With r²SCAN+rVV10, we obtain for a free-standing (10-10) film of 2 cation layers cut from hexagonal (P-3m1) La2O3 (indexed on a 3.9 × 3.9 × 6.1 Å cell, bare) (remark: not checked against measurements; it may have no barrier to the lower form; only metastable) a surface stress along the 3.93 Å cell edge (tensile positive) of 3.38 N/m, a transverse surface stress (90° to the 3.93 Å cell axis, tensile > 0) of -0.76 N/m and a magnitude of the surface shear stress along the 3.93 Å cell edge of 0.19 N/m.